DFT results

When BaInIO₆ (P312, trigonal) is calculated with HSE, the computed least direct gap is 4.23 eV and the computed band gap with spin-orbit coupling is 4.19 eV.
When Zr₄CuGe (I422, tetragonal) is calculated with a search for other structures (r2SCAN, from learned potentials' guesses), the height above the crystal of the lowest other structure that a search finds is 7 meV per atom.
We ran GGA-PBEsol on Y₃C₂ (Fddd, orthorhombic) and found that its formation energy is -0.30 eV per atom.
When W3MoSe8 (P-6m2) is calculated with optB86b-vdW, the volume is 20.6 Å³ per atom.